First-principles data

Crystal	Case	Method	Remark	¹⁷O quadrupole coupling constant (C_Q) [MHz]	Quadrupolar asymmetry parameter η_Q
amorphous InGaZnO4 of low density (4.75 g/cm³)	O atom (neighbours Zn at 1.84 Å (which has 4 O), Ga at 1.92 Å (4 O), In at 2.08 Å (5 O); 3.6 Å from the defect) at interstitial H (charge -1; as H on metal; nearest metals Ga at 1.7 Å, In at 2.0 Å, In at 2.4 Å, In at 3.2 Å and Ga at 3.4 Å)	HSE06 on r²SCAN geometries	such values missed their lab check; a learned potential made the glass; usually not the lowest form at this charge	3.70	0.11